Simulation summary

Q: What does r2SCAN+U+rVV10 give for FeSO3·3H2O (P21/c)?
A: The net spin moment is 0.00 μB/atom.

Task: estimate the r2SCAN+rVV10 result for FeWTe2 (P3m1).
Answer: net spin moment 0.00 μB/atom

Task: estimate the DFT-r2SCAN result for SrLaO2(O2) (Cm, no. 8).
Answer: net spin moment 0.17 μB/atom

Task: estimate the DFT-r2SCAN result for MnNb3Se6 (P6322).
Answer: net spin moment 0.43 μB/atom

Q: What does r2SCAN+rVV10 give for TlOsO3 (R-3, no. 148)?
A: The net spin moment is 0.00 μB/atom.

Q: What does DFT-r2SCAN give for Ti3P (P4_2/n, no. 86)?
A: The net spin moment is 0.00 μB/atom.

Task: estimate the r2SCAN+rVV10 result for USeCl (P-1, no. 2).
Answer: net spin moment 1.00 μB/atom

Q: What does DFT-r2SCAN give for hcp Co?
A: The net spin moment is 1.75 μB/atom.
When it is measured, the saturation moment per atom is 1.72 μB (bulk).